Within RPBE//r²SCAN+rVV10, the etch step (*Ge)(*GeH)2Ge(OH) + H2O(g) → (*Ge)(*GeH)Ge(OH)2 + *GeH2 (H2O breaking the Ge-Ge chain bond) on Ge(110) surface with each topmost Ge atom bonded to one H atom (computational cell spanning 1.36 nm² in the surface plane) (remark: r2SCAN+rVV10 missed its lab check on barriers) is found to have an E_act (adsorbed reactants → TS) of 2.43 eV, an E_TS (relative to separated reactants) of 2.32 eV and a reverse activation energy of 0.80 eV.